First-principles data

[r²SCAN] low-density a-InGaZnO4 (ρ = 4.75 g/cm³), O atom (bonded to 2 Ga and 1 Zn; 3.13 Å from the defect) at an O vacancy (charge +2; the missing O was bonded to 2 In and 1 Ga; nearest metals Ga at 1.7 Å, In at 2.5 Å, In at 2.7 Å, Zn at 3.1 Å and In at 3.4 Å) (remark: such values missed their lab check; a learned potential made the glass; the sign means little, as η is near 1): quadrupole coupling C_Q of ¹⁷O = 5.49 MHz, field-gradient asymmetry η = 0.90